First-principles data

formula  system  functional  remark  result
bare Ta(110) slab  N atom (in C2H5N; bonded to 2 C, and to 3 Ta of the surface) of reacted SiMe2(NMe2)2 (split into C4H12NSi (on Ta), C2H5N (on Ta) and H (on Ta)), coverage = 0.81/nm2  RPBE ΔSCF on r2SCAN+rVV10 geometries  not checked against measurements; other products may be lower  EB(N 1s) + Φ(adsorbate-free surface) − EB(N 1s, N bonded to 2 C and Si in SiMe2(NMe2)2 gas) -0.31 eV
(001)Si/Si4O5N2 structure  N atom (bonded to 3 Si at 1.71 to 1.73 Å; 3.4 Å from the defect's centre; 1.9 Å into the amorphous Si4O5N2 from the interface) at an N dangling bond (backed by two Si) with added F (charge 0; 5.0 Å into the amorphous Si4O5N2 from the interface) in a stack  HSE06 ΔSCF  atoms' shifts narrowly missed their lab check; one small model of the interface  N 1s XPS peak shift toward higher binding energy from the average position inside the amorphous Si4O5N2 before the defect is introduced 0.05 eV
clean α-Al2O3(0001) surface  N atom (bonded to 2 C and Al, and to Al of the surface; one of 3 alike) of intact adsorbed Al(NMe2)3, coverage = 0.73/nm2  HSE06 ΔSCF on r2SCAN+rVV10 geometries  not checked against measurements; partly dissociated, with a bond stretched by over 18%  N 1s core-level shift vs. N bonded to 2 C and Al in gaseous tris(dimethylamido)aluminum 0.43 eV
bare Mo(110) slab  N atom (bonded to 2 C and Hf) of intact adsorbed Hf(NEt2)4, coverage = 0.65/nm2  PBEsol ΔSCF on r2SCAN+rVV10 geometries  not checked against measurements; the hole is probably overscreened in this small cell; a charge-transfer final state, so the main line may lie higher  core-level N 1s binding-energy shift (relative to N bonded to 2 C and Hf in gaseous Hf(NEt2)4, after adding the adsorbate-free surface's work function) 0.14 eV
pseudomorphic Al0.25Ga0.75N on GaN(0001)  N atom (bonded to 1 Al at 1.90 Å and 3 Ga at 1.94 to 1.98 Å; 3.2 Å from the defect's centre; 6.0 Å into the Al0.25Ga0.75N from the interface at the Ga face (0001) of GaN) at an N vacancy (charge +1; 6.1 Å into the Al0.25Ga0.75N from the interface at the Ga face (0001) of GaN) in a stack  r2SCAN ΔSCF on HSE06 geometries  atoms' shifts narrowly missed their lab check; one small model of the interface; the alloy is an ordered stand-in  ΔEB(N 1s) relative to the same atom in the defect-free system 0.39 eV
TiN(111)–orthorhombic Hf0.5Zr0.5O2–TiN(111) sandwich structure with its oxygen content raised by 5.6 atoms/nm²  N atom (bonded to 5 Ti at 1.98 to 2.12 Å; 2.2 Å from the defect's centre; 1.0 Å into the electrode from the electrode's outer plane that the polarization points towards) at a Ti vacancy (2.3 Å into the electrode from the electrode's outer plane that the polarization points towards) in a stack  r2SCAN ΔSCF  atoms' shifts narrowly missed their lab check; one small model of the interface; the oxide has a head-to-head domain wall  ΔEB(N 1s) relative to the same atom in the defect-free system -0.63 eV
(0001) face of beta-Si3N4 bearing 6.0 NH2 and 6.0 NH species per square nanometre  N atom (in a molecule with no bond to the surface; bonded to 2 C and Zr; accepting an H bond from N; one of 4 alike) of intact adsorbed Zr(NMe2)4, coverage = 0.67/nm2  HSE06 ΔSCF on r2SCAN+rVV10 geometries  not checked against measurements  N 1s XPS chemical shift referenced to nitrogen bonded to 2 C and Zr in gaseous tetrakis(dimethylamido)zirconium(IV) -0.68 eV
h-boron nitride  N_B–O_N pair, at the measured lattice, charge -1, atom: N with 2 N at 1.46 to 1.47 Å, part of the defect  PBEsol ΔSCF on r2SCAN geometries  such values missed their lab check  ΔBE(N 1s) vs. defect-free bulk -1.86 eV
Si2N2O on Si(001)  N atom (bonded to 3 Si at 1.69 to 1.78 Å; 4.3 Å from the defect's centre; 1.7 Å into the amorphous Si2N2O from the interface) at an N vacancy (charge +1; 0.7 Å into the amorphous Si2N2O from the interface) in a stack  HSE06 ΔSCF  atoms' shifts narrowly missed their lab check; one small model of the interface; atoms move off their sites; not converged with the cell's size  ΔEB(N 1s) relative to the same atom in the defect-free system 0.01 eV
clean (100) facet of the cubic polymorph of TaN (distorted structure)  N atom (bonded to 2 C and Si) of intact adsorbed SiH3(NiPr2), coverage = 0.65/nm2  RPBE ΔSCF on r2SCAN+rVV10 geometries  not checked against measurements; the thin slab distorts; the surface is metastable, as it has a lower form; the slab is probably too thin, so it may be 0.4 eV off; at best metastable, as a reacted form is lower; the hole is probably overscreened in this small cell  ΔBE(N 1s) vs. N bonded to 2 C and Si in SiH3(NiPr2)(g) (adsorbate-free surface work function added) -1.36 eV
Si3N4/Al0.25Ga0.75N structure with polar interfaces  N atom (bonded to 3 Si at 1.65 to 2.01 Å; 1.6 Å from the defect's centre; 3.7 Å into the amorphous Si3N4 from the interface at the N face (000-1) of Al0.25Ga0.75N) at an N vacancy (charge +1; 2.3 Å into the amorphous Si3N4 from the interface at the N face (000-1) of Al0.25Ga0.75N) in a stack  HSE06 ΔSCF  atoms' shifts narrowly missed their lab check; one small model of the interface; includes a wider rearrangement of the stack; a bond of the stack has broken; a lower structure may be missing; includes this model's interface dipole  N 1s core-level shift relative to the mean binding energy inside defect-free Al0.25Ga0.75N -0.06 eV
Si3N4 on the polar faces of GaN  N atom (bonded to 4 Ga at 1.90 to 2.01 Å; 2.3 Å from the defect's centre; 6.0 Å into the GaN from the interface at the N face (000-1) of GaN) at interstitial H (charge -1; 4.6 Å into the GaN from the interface at the N face (000-1) of GaN) in a stack  PBEsol ΔSCF on HSE06 geometries  atoms' shifts narrowly missed their lab check; one small model of the interface  ΔEB(N 1s) relative to the same atom in the defect-free system -0.65 eV; initial-state component of the N 1s CLS vs. the same atom in the defect-free cell -0.61 eV; screening part of the defect-induced N 1s core-level shift (same atom, with vs. without the defect) -0.04 eV